DFT results

When monoclinic GaInO3 (C2/m, no. 12) ((001) in-plane biaxial strain of -3%) is calculated with PBEsol, the conduction-band effective mass is 0.21 mₑ.
We ran vdW-DF-cx on cubic barium titanate (Pm-3m, no. 221) (shear strain of +0.75% between the [001] and [110] directions) and found that its conduction-band effective mass is 0.57 mₑ. In the lab, unstrained BaTiO3 (phase not stated) shows an electron mass of 10 m_e (smallest effective mass, slightly oxygen-deficient).
We ran MS2 on LaLuMgO4 (I4mm, no. 107) and found that its conduction-band effective mass is 0.53 mₑ.
When AgCs2F6Y (Fm-3m, no. 225) is calculated with r2SCAN, the conduction-band effective mass is 0.54 mₑ.